DFT results

1. Fe8Ga (I4/mmm): DFT-PBEsol (remark: without LO-TO splitting) top optical phonon 316 cm⁻¹
2. HfFeIrIn (F-43m): SOGGA (remark: without LO-TO splitting) top optical phonon 220 cm⁻¹
3. Cu3Si2 (R-3m, #166), [0001], [1-100] shear strain component = +1.12%: PET-OMAD-S (machine-learned potential) (remark: without LO-TO splitting) top optical phonon 337 cm⁻¹
4. NaLiCdO2 (C2/m, #12), +2.25% (001) biaxial strain: DFT-PBEsol (remark: without LO-TO splitting) top optical phonon 536 cm⁻¹
5. Pt3Cd2Cu (P-3m1, #164): DFT-PBEsol (remark: without LO-TO splitting) top optical phonon 241 cm⁻¹
6. wurtzite magnesium telluride, [11-20], [1-100] shear strain component = +4.5%: r2SCAN+D3(BJ)-ATM (remark: without LO-TO splitting) top optical phonon 270 cm⁻¹
7. Ba2CaRuS6 (I4/m): DFT-PBEsol (remark: without LO-TO splitting) top optical phonon 371 cm⁻¹
8. hcp iridium, +3.6% (11-20) biaxial strain: PBEsol+SOC (remark: without LO-TO splitting) top optical phonon 157 cm⁻¹
9. TiTaZn4 (P4/mmm, #123): DFT-PBEsol (remark: without LO-TO splitting) top optical phonon 256 cm⁻¹
10. γ-iron disilicide, +3.6% (001) biaxial strain: DFT (LDA) (remark: without LO-TO splitting) top optical phonon 365 cm⁻¹
11. Nb5Hf (C2/m, #12), -1.5% [100] uniaxial strain, lateral dimensions fixed: DFT-PBEsol (remark: without LO-TO splitting) top optical phonon 204 cm⁻¹
12. In5GaP5As (P3m1, #156), -2% (11-20) biaxial strain: DFT-r2SCAN (remark: without LO-TO splitting) top optical phonon 375 cm⁻¹
13. Cd2HgSe3 (Cc, #9), +0.75% (001) biaxial strain: MACE-MPA-0 (machine-learned potential) (remark: without LO-TO splitting) top optical phonon 161 cm⁻¹
14. KRbNaInF6 (F-43m, #216): DFT-PBEsol (remark: without LO-TO splitting) top optical phonon 512 cm⁻¹
15. TiAsH (F-43m, #216): rVV10 (remark: without LO-TO splitting) top optical phonon 309 cm⁻¹
16. VPt (P4/mmm): optB86b-vdW (remark: without LO-TO splitting) top optical phonon 228 cm⁻¹